monoclinic SnPd8Sb2 in C2/m by r²SCAN => absorption of a small sphere in water (400 to 700 nm) 21 μm²/μm³, absorption of a small sphere in water (700 to 1350 nm) 5.2 μm²/μm³
monoclinic Zn3Co2Y4 in P2/m by r²SCAN => electrons per atom (filled shells, Y 4d) 2.5, band centre from the Fermi level (filled shells, Y 4d) -1.79 eV, electrons per atom (filled shells, Co 3d) 7.9, band centre from the Fermi level (filled shells, Co 3d) -1.92 eV, electrons per atom (filled shells, Zn 3d) 9.9, band centre from the Fermi level (filled shells, Zn 3d) -7.12 eV
monoclinic RuNi2Sr6O12 in C2/m by r2SCAN+U => plasma frequency 1.00 eV, rms Fermi velocity 1.37 ×10⁵ m/s, resistivity times mean free path 93.1 ×10⁻¹⁶ Ω m², lowest plasma frequency 0.36 eV, highest plasma frequency 1.48 eV, resistivity times mean free path along best axis 49.5 ×10⁻¹⁶ Ω m²
monoclinic Ba4SbPCl2 in P2/m by HSE => computed least direct gap 1.34 eV, computed band gap with spin-orbit coupling 1.27 eV, computed least direct gap with spin-orbit coupling 1.27 eV